A Cl atom (bonded to 3 Ir of the surface) of reacted ClF3 (split into Cl (on Ir) and 3 × F (on Ir)) on bare Ir(111) (coverage 0.98 per nm²) was studied in PBEsol ΔSCF on r2SCAN+rVV10 geometries (remark: not checked against measurements; other products may be lower), where its XPS chemical shift of Cl 2p3/2 vs. Cl bonded to 3 F in ClF3(g) (adsorbate-free surface work function added) equals -8.03 eV.

The reaction Si-N + HF → Si-F + H-N of one molecule with one Si-N bond in Hf2Si2O5N2 (amorphous) (attack at Si bearing 2 O and 2 N, one 1.7 Å bond chosen as representative, leaving N attached to 3 Si with its other bonds 122° and 123° from it) was studied in r2SCAN+rVV10 (remark: a learned potential made the glass; the attacked bond doesn't fully break; a higher saddle may lie on the way), where its change in zero-point energy from the isolated gas molecule and empty glass to the transition state equals 0.03 eV.

The reaction Al* + F* + Sn(acac)2(g) → Al(acac)* + SnF(acac)(g) at a top Al atom (originally bonded to 4 F and 2 O) on amorphous AlOF (in a rebuilt form of the surface, 1.39 nm² cell) was studied in rev-vdW-DF2//r2SCAN+rVV10 (remark: not checked against measurements; one site of one small amorphous model), where its reaction energy of the ligand uptake step equals -1.13 eV.

Within PBE0-D3(BJ), gaseous Cu(nacnac)(PH3) (nacnac: N,N'-dimethyl-2,4-pentanediiminato) is found to have a molecular dipole moment of 1.86 D, an energy of the highest occupied molecular orbital of -4.96 eV, a calculated HOMO-LUMO energy gap of 4.53 eV, a zero-point vibrational energy of 579.3 kJ mol⁻¹, a molar entropy under standard conditions of pressure, 298 K of 521 J/(mol K) and a calculated harmonic wavenumber of the strongest IR absorption band of 1538 cm-1.

Within ωB97M(2)//PBE0-D3(BJ), the gas-phase reaction Co(tmeda)Cl2 → Co(CH3N(CH2)CH2CH2N(CH3)CH3)Cl + HCl (tmeda: tetramethylethylenediamine) (remark: not checked against measurements; a ground state's spin is unsure) is found to have an enthalpy of reaction at 298 K of 258.6 kJ mol⁻¹.

Within r2SCAN+rVV10, the reaction N-AlCl2* + NH3 → N-AlCl(NH2)* + HCl (co-reactant's ligand exchange; following N-H* + AlCl3 → N-AlCl2* + HCl; the grafted Al is bonded to one N and two NH2 of the surface) on AlN(10-10) with NH2 on every surface Al and H on every surface N, one per atom (periodic surface cell, 0.93 nm²) is found to have a product-state bond length of the newly formed Al–N bond of 1.85 Å.

An O atom (bonded to 2 Ga and 1 Zn; 2.57 Å from the defect) at interstitial H (charge -1; as a hydroxyl; nearest metals Zn at 2.3 Å, Zn at 2.5 Å, Ga at 2.6 Å, Zn at 2.6 Å and Ga at 2.7 Å) in a-InGaZnO4 was studied in HSE06 on r2SCAN geometries (remark: such values missed their lab check; a learned potential made the glass; metals trap two of the electrons, and in HSE06 such forms are almost never as stable as charge +1), where its ¹⁷O NMR quadrupolar coupling parameter C_Q equals 5.06 MHz.

A Zn atom (bonded to 4 O; 2.68 Å from the defect) at interstitial H (charge -1; as a hydroxyl; nearest metals Ga at 2.3 Å, Ga at 2.4 Å, Zn at 2.6 Å, Zn at 2.6 Å and Zn at 2.6 Å) in amorphous indium gallium zinc oxide with an atomic ratio of In:Ga:Zn = 2:1:1 was studied in DFT-r2SCAN (remark: such values missed their lab check; a learned potential made the glass; it may ionize in a larger cell; metals trap two of the electrons, and in HSE06 such forms are almost never as stable as charge +1), where its C_Q (e²qQ/h) of ⁶⁷Zn equals 19.3 MHz and its electric-field-gradient (EFG) asymmetry η equals 0.84.